DFT results

| compound | symmetry | case | theory | remark | result |
|---|---|---|---|---|---|
| orthorhombic Ca4MgSi2N6 | #70 | V_Mg | r²SCAN with HSE06 band edges | - | (-/2-) level relative to the valence band maximum 1.08 eV; (-/2-) level's depth below the conduction band minimum 2.57 eV |
| orthorhombic praseodymium indate (PrInO3) | #62 | V_Pr | HSE06 hybrid DFT | 4f levels left out | (-/3-) level relative to the valence band maximum 1.39 eV; (-/3-) level's depth below the conduction band minimum 2.82 eV |